compound  symmetry  case  theory  remark  result
CePdAs (cerium palladium arsenide)  P6$_{3}$/mmc  -  WC  -  density of states within about 0.2 eV of the Fermi level 2.130 states/eV per atom; spin polarisation near the Fermi level 89.90 %; largest spin moment on one atom 0.796 μB
PdCoSi2  Pmc21  -  DFT (PBEsol)  -  density of states within about 0.2 eV of the Fermi level 0.295 states/eV per atom
Pd$_{3}$Au$_{5}$ intermetallic  P4mm  -  DFT (PBE)  -  density of states within about 0.2 eV of the Fermi level 0.581 states/eV per atom
Ca$_{3}$Hg$_{2}$ intermetallic  P4/mbm  +1.5% biaxial strain in the (110) plane  DFT (PBE)  -  density of states within about 0.2 eV of the Fermi level 0.794 states/eV per atom; energy relative to the unstrained cell 2.025 meV/atom; mean in-plane stress, positive in tension 0.666 GPa
WTiS3Se  -  sheet  DFT (PBEsol)  -  density of states within about 0.2 eV of the Fermi level 0.506 states/eV per atom
CoNiCuSn intermetallic  P2$_{1}$/m  -  DFT-LDA  -  density of states within about 0.2 eV of the Fermi level 1.023 states/eV per atom; spin polarisation near the Fermi level -44.30 %; largest spin moment on one atom 1.004 μB
TiHfCN  P4/mmm  -  LDA (VWN)  -  density of states within about 0.2 eV of the Fermi level 0.304 states/eV per atom; mean Fermi velocity 6.508 10⁵ m/s
CaAl2PbO6  P4/mmm  -  DFT (PBE)  doubtful: the average over energy may be far from the value at the Fermi level itself, and can even change the other way  density of states within about 0.2 eV of the Fermi level 0.719 states/eV per atom